Au1 Mn4 Zr5 [No. 123]; DFT (r2SCAN); theoretical bandgap: 0.00 eV
Ge1 Sb2 Ti6 [No. 189]; DFT (r2SCAN); absorptive part of the interband relative permittivity at 3 eV: 14; absorptive part of the interband relative permittivity at 5 eV: 11
In3 Mg5 [No. 69]; DFT (r2SCAN); Mg–In nearest-neighbor distance: 3.10 Å
Cd1 Cs1 Gd1 Se3 [No. 63]; r²SCAN+rVV10; size of the Gd NMR quadrupolar coupling CQ: 226 MHz; max. NQR freq. (Gd): 117 MHz; main component Vzz of the EFG tensor at Cd: -7.20 ×10²¹ V/m²; EFG asymmetry parameter η at the Cd site: 0.03
Ca2 Mg1 Pd3 Sb4 [No. 115]; hybrid DFT (HSE06); theoretical band gap in the presence of spin-orbit coupling: 0.00 eV
RbMgScO3 [Cmcm]; r²SCAN shifted to the HSE06 gap; long-wavelength index of refraction: 1.79; ε∞: 3.22; 589 nm refractive index: 1.82; zero-frequency electronic birefringence Δn(0): 0.059; 589 nm birefringence: 0.062; Abbe's number: 44
C18H13BF2N2O3 [No. 2]; r²SCAN+rVV10; formation energy: -0.33 eV per atom
Mg4 Se1 Te3 [No. 115]; r²SCAN+SOC; valence-band spin-splitting energy: 0.00 meV; spin-splitting energy ΔE (CB): 0.00 meV